Simulation summary

Calculations on interstitial N near the interface of amorphous HfO2 on amorphous In3GaZn2O8 (0.6 Å into the amorphous In3GaZn2O8 from interface 2, bonded to 2 O at charge +3, bonded to 2 Hf + 1 In + 1 O at charge -1) with HSE06 (remark: one site in one model; one charge is only metastable; the glass itself may hold the carrier; includes a wider rearrangement of the stack; this method missed its lab check; includes rebonding) yield a vertical level above valence band of amorphous In3GaZn2O8 (charge -1 to 0) of 1.05 eV, a relaxation energy after the vertical transition (charge -1 to 0) of 1.50 eV and a mass-weighted displacement ΔQ between the charge states (0/-1) of 6.8 amu^½ Å.